With rMGGAC, we obtain for Al1 Nb1 O4 (space group #15) a hole conductivity effective mass (directional harmonic mean) of 1.033 m0.

Calculations on KLi4CuO2Se (space group P4/mmm) with vdW-DF3-opt1 yield a hole conductivity effective mass (directional harmonic mean) of 0.604 m0.

With PBEsol, we obtain for Bi2 Mg1 Rb2 Sr1 (space group #115) (remark: doubtful) a hole conductivity effective mass (directional harmonic mean) of 2.069 m0.

With PBEsol, we obtain for Al1 Be1 N2 P1 Si1 (space group #9) a hole conductivity effective mass (directional harmonic mean) of 0.840 m0, a VRH shear modulus G of 98.52 GPa, an isotropic Young's modulus in the Voigt–Reuss–Hill (VRH) scheme of 245.8 GPa, a frequency of the highest optical mode at Γ in the computed cell of 754.4 1/cm, an E_mix (ref. BeAlSiN3 and BeAlSiP3, both Cc) of 185.0 meV/atom and a ν_H of 0.247.

With r2SCAN-L, we obtain for Al3 As2 Cd3 Sb1 Se3 (space group #8) a hole conductivity effective mass (directional harmonic mean) of 0.241 m0 and an E_mix (ref. CdAlAsSe and CdAlSbSe, both R3m) of -0.229 meV/atom.

With LAK, we obtain for Al1 In1 O3 (space group #160) (remark: doubtful) a hole conductivity effective mass (directional harmonic mean) of 1.588 m0.

Calculations on Hf1 I8 Th1 (space group #119) with EV93 yield a hole conductivity effective mass (directional harmonic mean) of 0.686 m0.

Calculations on Co1 Si1 Ta1 (space group #216) with LDA yield a hole conductivity effective mass (directional harmonic mean) of 0.654 m0.

Calculations on Hg1 In2 Se1 Te3 (space group #8) with mBEEF yield a hole conductivity effective mass (directional harmonic mean) of 0.255 m0 and an E_mix (ref. HgIn2Se4 and HgIn2Te4, both P-42m) of 5.979 meV/atom.

Calculations on Ac1 Na2 S2 Te2 Y1 (space group #10) with PBEsol (remark: doubtful) yield a hole conductivity effective mass (directional harmonic mean) of 0.518 m0.

With r2SCAN, we obtain for Cd1 Pb4 Se5 (space group #166) a hole conductivity effective mass (directional harmonic mean) of 0.221 m0.

Calculations on C3 Hf1 Si2 (space group #156) with PBEsol yield a hole conductivity effective mass (directional harmonic mean) of 2.228 m0.

With r2SCAN+D4, we obtain for Ca1 Cu2 Se4 Si1 (space group #121) a hole conductivity effective mass (directional harmonic mean) of 0.752 m0.

Calculations on Ag1 C2 Na1 (space group #123) with optB86b-vdW yield a hole conductivity effective mass (directional harmonic mean) of 0.893 m0, a VRH shear modulus G of 20.06 GPa, an isotropic Young's modulus in the Voigt–Reuss–Hill (VRH) scheme of 51.90 GPa, a C11 of 44.10 GPa and a C12 of 14.38 GPa.

With r2SCAN+SOC, we obtain for Ac2 H4 S1 (space group #166) a hole conductivity effective mass (directional harmonic mean) of 0.441 m0.

Calculations on F5 K2 Na1 Rb2 (space group #12) with r2SCAN (remark: doubtful) yield a hole conductivity effective mass (directional harmonic mean) of 3.206 m0.